Computed values

hydroxylated α-cristobalite SiO2(101) (single silanols, 4.9 OH/nm²), band of the O-H stretch of hydrogen-bonded OH bonded to Hf and Si (one mode per cell) at the reacting site after the step O-Hf(C5H5)(OH)2* + H2O → O-Hf(OH)3* + CpH (earlier: HfCp(NMe2)3 binds at O-H and loses NMe2 as HNMe2, then H2O replaces the grafted group's NMe2 with OH, releasing HNMe2 (twice)), 1.6 nm² cell
functional: DFT (PBEsol)
remark: not checked against measurements; the product may have lower forms; rough, from few k-points
integrated IR absorption intensity per cell, summed over both in-plane polarisations: 310 km/mol

formation of SiI2* and Cl* from adsorbed SiClI2 on (010)-oriented ScSi with Sc/Si surface termination (Miller indices for c < a < b)
functional: optB88-vdW//rev-vdW-DF2
remark: the same calculation in rev-vdW-DF2 missed its lab check; a reactant or product has no intact minimum; further bonds break past the saddle
intrinsic activation energy of the surface step, from the adsorbed reactant: 0.39 eV

gaseous SeI4, name: selenium tetraiodide
functional: G0W0@ωB97X-D3(BJ)//ωB97X-D3(BJ)
remark: not checked against measurements
vertical ionization energy from occupied level 11 (counted from the HOMO, degenerate levels as one): 20.5 eV
vertical ionization energy from occupied level 12 (counted from the HOMO, degenerate levels as one): 21.1 eV
vertical ionization energy from occupied level 13 (counted from the HOMO, degenerate levels as one): 22.5 eV
vertical ionization energy from occupied level 14 (counted from the HOMO, degenerate levels as one): 25.6 eV

Al-doped ZnSe (F-43m, 6.25% of Zn sites substituted, 1.4×10²¹ cm⁻³), periodic array of neutral dopants, at the undoped r2SCAN lattice, site symmetry -43m
functional: r2SCAN meta-GGA
remark: not checked against measurements
mean Al nearest-neighbour bond length: 2.419 angstrom
Al displacement from the substitutional site: 0.00 angstrom
average distance from the original host atom to its nearest neighbors before substitution: 2.454 angstrom

Al3V in I4/mmm, tetragonal, vanadium vacancy neighboring the nitrogen interstitial, D022 structure
functional: RPBE
remark: not checked against measurements
formation energy relative to the most stable N site in the extreme Al-rich limit, where a native defect has zero formation energy: 0.00 eV
formation energy relative to the most stable N site in the extreme V-rich limit, where a native defect has zero formation energy: 1.38 eV
relative formation energy of N (most stable site = 0) at chemical potentials midway between the two limits: 0.33 eV

hydroxylated rutile-phase SnO2(110) with 4.7 on-top OH and 4.7 bridging OH per square nanometre, O atom (in CH3O3S; bonded to S, and to Sn of the surface) of the adsorbed product of the step OH* + MeSO3H → O3SMe* + H2O, coverage 0.78 per nm²
functional: r2SCAN on r2SCAN+rVV10 geometries
remark: the product may have lower forms
Bader effective charge of oxygen in the ground state: -1.37 e
Bader charge of O with the core hole (hole charge included): -0.79 e
increase in the adsorbate's Bader electron population with the core hole (an overestimate of the charge transfer): 0.18

gas-phase ion-pair formation e⁻ + Mo(NMe2) → Mo⁻ + NMe2⁺ (rearranged) + e⁻
functional: CCSD(T)//ωB97X-D3(BJ)
remark: not checked against measurements
0 K thermochemical limit for the reaction: 7.27 eV

HfZrO4 in Cmmm, orthorhombic, substitutional rhodium on the zirconium site
functional: r2SCAN meta-GGA
d_min(Rh–O), q = -2: 2.12 angstrom
off-center distance of the Rh dopant, charge state -2: 0.00 angstrom
d_min(Rh–O), q = -3: 2.21 angstrom
off-center distance of the Rh dopant, charge state -3: 0.00 angstrom
d_min(Rh–O), q = -5: 2.00 angstrom
off-center distance of the Rh dopant, charge state -5: 1.31 angstrom

gaseous SnCl, name: tin monochloride
functional: binary-encounter-Bethe (BEB) theory on G0W0 levels//ωB97X-D3(BJ)
remark: not checked against measurements
electron energy at which the ionization cross section peaks: 53 eV

hydroxylated α-Al2O3(0001), with 15.3 bridging OH per nm², reaction O-H* + Ni(iPr-amd)2 → O-Ni(iPr-amd)* + HiPr-amd (first ligand exchange; iPr-amd = N,N'-diisopropylacetamidinato), 1.37 nm² cell
functional: transition-state theory on rev-vdW-DF2//r2SCAN+rVV10
remark: r2SCAN+rVV10 missed its lab check on barriers; a higher saddle may lie on the way; a spin crossing wasn't calculated; crowded by its periodic images; the products lie above the transition state
log10 of the rate coefficient in s⁻¹ for crossing the barrier out of the adsorbed state at 100 °C: -3.6
log10 of the rate coefficient in s⁻¹ for crossing the barrier out of the adsorbed state at 200 °C: -0.1
log10 of the rate coefficient in s⁻¹ for crossing the barrier out of the adsorbed state at 300 °C: 2.3
log10 of the rate coefficient in s⁻¹ for crossing the barrier out of the adsorbed state at 400 °C: 3.9

4H-SiC in P6_3mc, hexagonal, oxygen interstitial neighboring substitutional scandium on the silicon site, 4H polytype, charge +1, spin 1, on the quasi-cubic site of Si, about C1 symmetry, nucleus: Si with 4 C at 1.85 to 1.88 Å, 3.76 Å from the atom with the most spin
functional: r2SCAN on HSE06 geometries
remark: the ground state is unsure
spin density integrated over the atom's Voronoi cell: -0.003 electrons

gaseous InH(NMe2), name: (dimethylamido)hydridoindium
functional: binary-encounter-Bethe (BEB) theory on G0W0 levels//ωB97X-D3(BJ)
remark: not checked against measurements
electron-impact total ionization cross section (TICS) at 50 eV: 13.4 Å²
electron-impact total ionization cross section (TICS) at 70 eV: 14.0 Å²
electron-impact total ionization cross section (TICS) at 100 eV: 13.6 Å²
electron-impact total ionization cross section (TICS) at 200 eV: 10.9 Å²
electron-impact total ionization cross section (TICS) at 500 eV: 6.50 Å²
electron-impact total ionization cross section (TICS) at 1000 eV: 3.99 Å²

amorphous In-Ga-Zn oxide (In:Ga:Zn = 1:4:1), Ga atom (bonded to 4 O; 2.33 Å from the defect) at interstitial H (charge -1; as a hydroxyl; nearest metals Ga at 2.3 Å, Zn at 2.6 Å, Ga at 2.6 Å, In at 2.8 Å and Zn at 2.9 Å)
functional: HSE06 on r2SCAN geometries
remark: such values missed their lab check; a learned potential made the glass; metals trap two of the electrons, and in HSE06 such forms are almost never as stable as charge +1; includes a lasting rearrangement of the glass
⁷¹Ga C_Q: 27.7 MHz

Si(100)-(2×1) with one OH and one H coadsorbed on each dimer in a non-alternating arrangement along the row, surface O atom (bonded to H, and to Si of the adsorbate; donating an H bond to O; 1.4 Å above the adsorbate-free surface's top heavy atom) beside reacted SiF2 (turned into F2HOSi (with OH from the slab, on Si)), coverage 0.85 per nm²
functional: r2SCAN on r2SCAN+rVV10 geometries
remark: the surface is metastable, as it has a lower form; other products may be lower
Bader effective charge of oxygen in the ground state: -1.47 e
Bader charge of O with the core hole (hole charge included): -0.84 e

polar orthorhombic (Pca21) Hf0.5Zr0.5O2 with Sr on 3.12% of the cation sites and compensating vacancies on 1.56% of the O sites, (111) film at +1% biaxial strain, one quasi-random Zr16Hf15SrO63 cell
functional: r2SCAN+rVV10
average bond length of Sr: 2.448 angstrom

Ge(100)(2×1) with two F atoms per dimer (one on each Ge), etch step (*Ge)2(*GeF)GeF + MeOH(g) → (*Ge)2(*GeF)Ge(OCH3) + HF(g) (MeOH replacing F), 1.28 nm² cell
functional: r2SCAN+rVV10
length of the newly formed Ge–O bond in the product: 1.77 angstrom